DFT results

Compound & Space group & Functional & Result \\
\hline
Na2Ag2ThSe4 & C2/m & r2SCAN+rVV10 shifted to the HSE06 gap & static refractive index n(0) 2.55; optical permittivity ε_opt 6.49; 589 nm refractive index 2.82; long-wavelength birefringence 0.092; birefringence value (Δn) at λ = 589 nm 0.165; direct absorption onset at α = 1 μm⁻¹ 2.21 eV \\
Pb2LiIO6 & C2/m & r2SCAN shifted to the HSE06 gap+SOC & static refractive index n(0) 2.24; optical permittivity ε_opt 5.00; 589 nm refractive index 2.31; long-wavelength birefringence 0.012; birefringence value (Δn) at λ = 589 nm 0.014; Abbe number (νd) 22 \\
Mg3SnCl8 & R-3m & r2SCAN+rVV10 shifted to the HSE06 gap & static refractive index n(0) 1.84; optical permittivity ε_opt 3.40; 589 nm refractive index 1.89; long-wavelength birefringence 0.067; birefringence value (Δn) at λ = 589 nm 0.071; Abbe number (νd) 26 \\
K3PuCl6 & R-3 & r2SCAN+rVV10 shifted to the HSE06 gap & static refractive index n(0) 1.53; optical permittivity ε_opt 2.35; 589 nm refractive index 1.55; long-wavelength birefringence 0.006; birefringence value (Δn) at λ = 589 nm 0.006; Abbe number (νd) 56 \\
U2AgLi3Te6 & C2/m & r2SCAN+rVV10 shifted to the HSE06 gap & static refractive index n(0) 3.26; optical permittivity ε_opt 10.6; 589 nm refractive index 2.84; long-wavelength birefringence 0.783; birefringence value (Δn) at λ = 589 nm 0.581; direct absorption onset at α = 1 μm⁻¹ 1.35 eV \\
K2SbCl3F2 & P212121 & r2SCAN shifted to the HSE06 gap & static refractive index n(0) 1.72; optical permittivity ε_opt 2.95; 589 nm refractive index 1.76; long-wavelength birefringence 0.099; birefringence value (Δn) at λ = 589 nm 0.114; Abbe number (νd) 26 \\
ordered Rb3As0.5P0.5 & P-6m2 & r2SCAN+rVV10 shifted to the HSE06 gap & static refractive index n(0) 2.60; optical permittivity ε_opt 6.78; 589 nm refractive index 2.18; long-wavelength birefringence 0.213; birefringence value (Δn) at λ = 589 nm 1.148; direct absorption onset at α = 1 μm⁻¹ 0.67 eV \\
ottemannite Sn2S3 & - & r2SCAN+rVV10 shifted to the HSE06 gap & static refractive index n(0) 2.94; optical permittivity ε_opt 8.66; 589 nm refractive index 3.34; long-wavelength birefringence 0.048; birefringence value (Δn) at λ = 589 nm 0.289; direct absorption onset at α = 1 μm⁻¹ 1.39 eV \\
C12H36Cl2P4W & I-42m & r2SCAN+rVV10 shifted to the HSE06 gap & static refractive index n(0) 1.77; optical permittivity ε_opt 3.13; 589 nm refractive index 1.81; long-wavelength birefringence 0.033; birefringence value (Δn) at λ = 589 nm 0.048; direct absorption onset at α = 1 μm⁻¹ 2.46 eV \\
Ga2Na8O7 & P21/c & r2SCAN shifted to the HSE06 gap & static refractive index n(0) 1.64; optical permittivity ε_opt 2.69; 589 nm refractive index 1.68; long-wavelength birefringence 0.014; birefringence value (Δn) at λ = 589 nm 0.014; Abbe number (νd) 25 \\
Re2ZnO8 & P-3m1 & r2SCAN+rVV10 shifted to the HSE06 gap & static refractive index n(0) 1.94; optical permittivity ε_opt 3.75; 589 nm refractive index 1.98; long-wavelength birefringence 0.009; birefringence value (Δn) at λ = 589 nm 0.009; Abbe number (νd) 29 \\
AuCs4SF & I4mm & r2SCAN+rVV10 shifted to the HSE06 gap & static refractive index n(0) 1.94; optical permittivity ε_opt 3.76; 589 nm refractive index 2.07; long-wavelength birefringence 0.022; birefringence value (Δn) at λ = 589 nm 0.039; direct absorption onset at α = 1 μm⁻¹ 2.55 eV \\